Calculated properties

Compound, Space group, System, Functional, Result
PbSi5C6, P3m1, -0.8% biaxial strain in the (10-10) plane, PET-MAD-S 1.6 (machine-learned potential), "energy relative to the unstrained cell 1.862 meV/atom; mean in-plane stress, positive in tension -3.364 GPa"
HfVO4, I41md, -, PBE+U, net magnetic moment 0.2 μB/atom